Calculated properties

Q: What does r²SCAN give for AgRhLa₂C (space group P4/mmm)?
A: The computed band gap is 0.00 eV.

Task: estimate the HSE06 result for CdAg₃Na₃Cl₈ (space group R-3m).
Answer: computed band gap 4.15 eV

Task: estimate the HSE06 result for RuSnFeO₆ (space group P4₂nm).
Answer: computed band gap 1.29 eV

Q: What does r2SCAN+U+rVV10 give for MnZnCs₂Cl₆ (space group Fm-3m)?
A: The computed band gap is 2.64 eV.

Q: What does HSE06 give for PrLiO₂ (space group P2₁/c) (remark: 4f levels left out)?
A: The computed band gap is 4.96 eV.

Task: estimate the HSE06 result for VInO₄-I.
Answer: computed band gap 4.53 eV

Q: What does HSE06 give for Nb₂NiMg₂O₈ (space group C2/c)?
A: The computed band gap is 4.52 eV.

Experimentally, MgSe (zinc blende, F-43m) has a band gap of 4.05 eV (300 K).
Task: estimate the HSE06 result for NiAs-type MgSe.
Answer: computed band gap 3.35 eV